When amorphous Ge29Ga15S56 is calculated with HSE06 hybrid DFT (remark: a learned potential made the glass), the computed bandgap without tail states is 2.63 eV.
We ran HSE06 hybrid DFT on Ge25Sb24S51 glass (remark: a learned potential made the glass) and found that its computed bandgap without tail states is 1.99 eV.
When Ge35Ga15S50 glass is calculated with HSE06 hybrid DFT (remark: a learned potential made the glass), the computed bandgap without tail states is 2.19 eV.
We ran HSE06 hybrid DFT on As24Si11.5Se64.5 glass (remark: a learned potential made the glass) and found that its computed bandgap without tail states is 2.52 eV.